MACE-MPA-0 (machine-learned potential) run on monoclinic indium copper gallium oxide In₂CuGa₃O₆ in No. 12, -3% (001) biaxial strain finished: energy relative to the unstrained cell = 22.67 meV/atom, mean in-plane stress, positive in tension = -10.14 GPa
DFT-r2SCAN run on trigonal zinc(II) sulfide in No. 156, +2.4% (0001) biaxial strain finished: energy relative to the unstrained cell = 10.89 meV/atom, mean in-plane stress, positive in tension = 3.592 GPa
DFT-PBEsol run on LiCuGa2Se4 in I-42m, -0.5% uniaxial strain along [100] finished: energy relative to the unstrained cell = 0.069 meV/atom, uniaxial stress, positive in tension = -0.199 GPa
PET-OMAD-S+D3(BJ) (machine-learned potential) run on Al4CO4 in Cmc21, -0.5% biaxial strain in the (001) plane finished: energy relative to the unstrained cell = 0.437 meV/atom, mean in-plane stress, positive in tension = -1.120 GPa
DFT-r2SCAN run on orthorhombic RuGa₂ intermetallic in No. 70, -1% (100) biaxial strain finished: energy relative to the unstrained cell = 3.398 meV/atom, mean in-plane stress, positive in tension = -3.953 GPa
PET-OMAD-S (machine-learned potential) run on orthorhombic SiGe in No. 69, ε_biax = -1.5% in the (001) plane, all other strains zero finished: energy relative to the unstrained cell = 5.553 meV/atom, mean in-plane stress, positive in tension = -2.723 GPa
DFT (LDA) run on trigonal InGaSTe in No. 164, -1% (0001) biaxial strain finished: energy relative to the unstrained cell = 1.397 meV/atom, mean in-plane stress, positive in tension = -0.857 GPa
DFT-r2SCAN run on rhombohedral indium tungsten oxide In₆WO₁₂ in No. 148, ε_biax = +3% in the (0001) plane, all other strains zero finished: energy relative to the unstrained cell = 24.23 meV/atom, mean in-plane stress, positive in tension = 9.712 GPa
PET-MAD-S 1.6 (machine-learned potential) run on ScAlN2 in P4/mmm, +0.8% biaxial strain in the (001) plane finished: energy relative to the unstrained cell = 1.778 meV/atom, mean in-plane stress, positive in tension = 3.495 GPa
DFT-r2SCAN run on rhombohedral GaAl₄AsSb₄ in No. 160, +1.5% (0001) biaxial strain finished: energy relative to the unstrained cell = 4.747 meV/atom, mean in-plane stress, positive in tension = 1.760 GPa
r2SCAN-L run on cubic magnesium orthogermanate in No. 227, uniaxially strained by +3.6% along [001], zero transverse strain finished: energy relative to the unstrained cell = 10.01 meV/atom, uniaxial stress, positive in tension = 9.218 GPa
BEEF-vdW run on monoclinic cesium barium cadmium selenide Cs₂BaCd₂Se₄ in No. 12, +2.4% [100] uniaxial strain finished: energy relative to the unstrained cell = 2.185 meV/atom, uniaxial stress, positive in tension = 0.779 GPa
DFT-PBEsol run on rhombohedral AlSiP in No. 160, +0.75% (112̄0) biaxial strain finished: energy relative to the unstrained cell = 1.296 meV/atom, mean in-plane stress, positive in tension = 1.363 GPa
OFR2 run on cubic potassium sodium iridium hydride K₂NaIrH₆ in No. 225, -1.6% (110) biaxial strain finished: energy relative to the unstrained cell = 1.932 meV/atom, mean in-plane stress, positive in tension = -1.315 GPa
PET-MAD-S 1.6+D3(BJ) (machine-learned potential) run on cubic Fr₂AgAsCl₆ in No. 225, +2.4% (001) biaxial strain finished: energy relative to the unstrained cell = 6.090 meV/atom, mean in-plane stress, positive in tension = 1.370 GPa
rVV10 run on 1T-SnSe2 in P-3m1, +2.25% uniaxial strain along [1-100] finished: energy relative to the unstrained cell = 3.105 meV/atom, uniaxial stress, positive in tension = 1.568 GPa
LAK run on strontium acetylide-I, -1.5% (001) biaxial strain finished: energy relative to the unstrained cell = 3.843 meV/atom, mean in-plane stress, positive in tension = -1.966 GPa
DFT-r2SCAN run on tetragonal cadmium tin zinc telluride CdSnZn₂Te₄ in No. 82, -1.5% [001] uniaxial strain finished: energy relative to the unstrained cell = 0.389 meV/atom, uniaxial stress, positive in tension = -0.237 GPa
DFT-r2SCAN run on orthorhombic magnesium aluminium oxide in No. 63, -0.5% [001] uniaxial strain finished: energy relative to the unstrained cell = 0.253 meV/atom, uniaxial stress, positive in tension = -1.910 GPa
DFT-r2SCAN run on monoclinic AsTe₂ in No. 12, [001]–[010] shear strain: +3% finished: energy relative to the unstrained cell = 0.879 meV/atom, shear stress = 0.288 GPa
MACE-MPA-0 (machine-learned potential) run on tetragonal niobium chromium nitride NbCrN in No. 129, +2% [001] uniaxial strain finished: energy relative to the unstrained cell = 3.015 meV/atom, uniaxial stress, positive in tension = 4.871 GPa
DFT-PBEsol run on tetragonal KHI₂ in No. 140, +1.5% (001) biaxial strain finished: energy relative to the unstrained cell = 1.306 meV/atom, mean in-plane stress, positive in tension = 0.406 GPa
r2SCAN+D3(BJ) run on monoclinic francium silver copper selenide FrAgCu₂Se₂ in No. 12, +2% (010) biaxial strain finished: energy relative to the unstrained cell = 2.607 meV/atom, mean in-plane stress, positive in tension = 0.643 GPa
DFT-r2SCAN run on GaBNP in Pmc21, -2.4% uniaxial strain along [100] finished: energy relative to the unstrained cell = 6.963 meV/atom, uniaxial stress, positive in tension = -7.809 GPa
DFT-r2SCAN run on TlAsF6 in R-3, -1.5% biaxial strain in the (11-20) plane finished: energy relative to the unstrained cell = 0.976 meV/atom, mean in-plane stress, positive in tension = -0.726 GPa
MACE-MPA-0 (machine-learned potential) run on NaLiCdO2 in P3m1, +3% biaxial strain in the (11-20) plane, other dimensions held finished: energy relative to the unstrained cell = 8.954 meV/atom, mean in-plane stress, positive in tension = 3.342 GPa
PET-MAD-S 1.6 (machine-learned potential) run on w-BN in P63mc, -1.2% uniaxial strain along [11-20] finished: energy relative to the unstrained cell = 2.406 meV/atom, uniaxial stress, positive in tension = -11.13 GPa
rMS-RPBEl run on wurtzite AlN in P63mc, -0.8% biaxial strain in the (11-20) plane finished: energy relative to the unstrained cell = 1.834 meV/atom, mean in-plane stress, positive in tension = -3.181 GPa
DFT-r2SCAN run on CsScS2 in P63/mmc, -3% uniaxial strain along [1-100] finished: energy relative to the unstrained cell = 5.813 meV/atom, uniaxial stress, positive in tension = -2.400 GPa
DFT (LDA) run on rhombohedral magnesium tin bromide MgSnBr₆ in No. 148, +3% (0001) biaxial strain finished: energy relative to the unstrained cell = 5.664 meV/atom, mean in-plane stress, positive in tension = 1.098 GPa
r2SCAN+rVV10 run on monoclinic Ga₂Al₂As₃Sb in No. 5, -2% (001) biaxial strain finished: energy relative to the unstrained cell = 8.249 meV/atom, mean in-plane stress, positive in tension = -2.797 GPa
MACE-MPA-0 (machine-learned potential) run on monoclinic TaPt₅ intermetallic in No. 12, +1.5% (001) biaxial strain finished: energy relative to the unstrained cell = 7.548 meV/atom, mean in-plane stress, positive in tension = 5.001 GPa